Task: estimate the HSE06 on r2SCAN geometries result for an O atom (neighbours Ga at 1.94 Å (which has 5 O), In at 2.08 Å (6 O), Zn at 2.12 Å (5 O), In at 2.39 Å (6 O); 2.18 Å from the defect) at an O vacancy (charge +2; the missing O was bonded to 1 In and 3 Zn; nearest metals Zn at 2.0 Å, Zn at 2.1 Å, In at 2.3 Å, Zn at 2.6 Å and In at 3.2 Å) in amorphous-phase InGaZnO4 (remark: such values missed their lab check; a learned potential made the glass).
Answer: quadrupole coupling C_Q of ¹⁷O 3.53 MHz and field-gradient asymmetry η 0.63